| Crystal | Symmetry | Theory | Remark | ΔHf [eV atom⁻¹] |
|---|---|---|---|---|
| Mo2TaVC2 | Cm | HSE | - | -0.31 |
| orthorhombic Zr2TaN3 | No. 71 | SOGGA | - | -1.69 |
| tetragonal ZrRu2Si2 | No. 139 | LAK | doubtful: it includes the strain energy of another functional's geometry | -0.83 |
| orthorhombic AgZrZn2 | No. 38 | GGA-PBEsol | - | -0.15 |
| monoclinic CdSn2Te2Se | No. 5 | vdW-DF3-opt2 | doubtful: it includes the strain energy of another functional's geometry | -0.34 |
| hexagonal Ag4Pd2GaAl | No. 187 | r2SCAN-L | doubtful: it includes the strain energy of another functional's geometry | -0.18 |
| tetragonal PtRhIn2 | No. 123 | RPA@r2SCAN | - | -0.50 |
| cubic Ag6InSn | No. 225 | MS2 | - | -0.06 |